DFT results

Calculations on Mg3Nb2Se8 (space group C2/m) with DFT (r2SCAN) (remark: doubtful) yield a hole mass (harmonic mean over directions) of 0.973 m_e.